Computed values

cubic AgFr2SbCl6 [Fm-3m, cubic], neutral Cl(i) center, 30-atom cell, from the pure elements; r2SCAN; formation energy: 1.5 eV
monoclinic MoW2TaSe8 [Cm, monoclinic], neutral Se(W) center (site 2 of 2), 24-atom cell, from the pure elements; r2SCAN+D3(BJ); formation energy: 3.9 eV
cubic Sn4Au3U3 [I-43d, cubic], neutral Au(Sn) center, 40-atom cell, from the pure elements; PBEsol (remark: not the ground state); formation energy: 0.8 eV
rhombohedral ZnHf2C [R-3m, rhombohedral], neutral V(Zn) center, 28-atom cell, from the pure elements; PET-OMat-S (machine-learned potential); formation energy: 1.7 eV
YAgAl2 [C2/m], neutral Y vacancy (20-fold site), 36-atom cell, from the pure elements; PBEsol; formation energy: 3.3 eV
cubic Sn3La4 [I-43d, cubic], neutral C(i) center, 28-atom cell, Sn-rich; PET-OMAD-S (machine-learned potential); formation energy: 0.8 eV
hexagonal BiZnTi6 [P-6m2, hexagonal], neutral V(Ti) center (site 1 of 2), 24-atom cell, from the pure elements; HSE06 (remark: doubtful: it includes the strain energy of another functional's geometry); formation energy: 1.4 eV
tetragonal In5RhSc [P4/mmm, tetragonal], neutral In(Sc) center, 28-atom cell, from the pure elements; r2SCAN+D3(BJ); formation energy: 2.8 eV
monoclinic ordered GeSe0.4Te0.6 [Cm, monoclinic], neutral V(Ge) center (site 4 of 5), 30-atom cell, from the pure elements; PET-OMAD-S (machine-learned potential); formation energy: 0.3 eV
LaTiGe3 [P63/mmc], neutral B interstitial, 30-atom cell, from the pure elements; mBEEF (remark: doubtful: it includes the strain energy of another functional's geometry); formation energy: 2.8 eV
triclinic CoY6I10 [P-1, triclinic], neutral Li(i) center, 34-atom cell, from the pure elements; r2SCAN+rVV10 (remark: doubtful: it includes the strain energy of another functional's geometry); formation energy: -0.8 eV
tetragonal Y8S7 [I4/mmm, tetragonal], neutral V(Y) center (site 3 of 3), 30-atom cell, S-rich; LDA (remark: doubtful: it includes the strain energy of another functional's geometry); formation energy: -1.7 eV
tetragonal Si4CGe3 [P-4m2, tetragonal], neutral V(Ge) center (site 1 of 2), 64-atom cell, from the pure elements; HSE06 (remark: doubtful: it includes the strain energy of another functional's geometry); formation energy: 2.0 eV
monoclinic ordered MoS1.75Te0.25 [Cm, monoclinic], neutral Te(S) center (site 5 of 7), 24-atom cell, from the pure elements; HSE06+D3(BJ) (remark: doubtful: it includes the strain energy of another functional's geometry); formation energy: 0.9 eV
InGa6P3As4 [P1], neutral Ga vacancy (site 3 of 6), 28-atom cell, from the pure elements; PBEsol; formation energy: 3.3 eV
Ba3YSb2O9 [P-3m1], neutral Y-on-Ba antisite (site 1 of 2), 30-atom cell, from the pure elements; PBEsol (remark: doubtful: the cell's symmetry or starting geometry may have kept it from a lower structure); formation energy: 1.9 eV